Calculated properties

tetragonal SrTiO3 (I4/mcm), Rh on Ti's site, charge -1, atom: Ti with 6 O at 1.89 to 1.98 Å, 3.9 Å from the defect / HSE06 ΔSCF on r2SCAN geometries (remark: such values missed their lab check, which had only other elements) / core-level Ti 2p binding-energy shift (relative to the perfect crystal): -0.23 eV